First-principles data

Ni2Ge (Pmmn, no. 59) / AM05 / theoretical band-gap energy: 0.00 eV
LiIn2AsS2 (I-4m2) / LAK / effective mass of electrons: 0.17 m0
CdCu4S4Se (R3m, no. 160) / r2SCAN meta-GGA / density of electronic states g(E) within roughly 0.2 eV on either side of the Fermi level: 0.783 states/eV per atom
Na2HgTe2 (I4/mmm, no. 139) / PBEsol+D3(BJ) / lowest Γ-point phonon frequency excluding acoustic modes (imaginary reported as negative): -32.35 cm-1